First-principles data

tetragonal ordered CdS₀.₇₅Se₀.₂₅ [P4̄m2], neutral point defect V_S (site 2 of 2), simulation box of 32 atoms / r2SCAN+D4 / calculated widest DOS gap near the Fermi level E_F 1.799 eV / calculated highest occupied to lowest unoccupied eigenvalue gap 1.799 eV